With PBEsol, we obtain for Mg diffusion in fcc Ir (bulk) (remark: the same calculation in r2SCAN missed its lab check) an E$_m$(Mg_Ir–V_Ir) of 2.75 eV.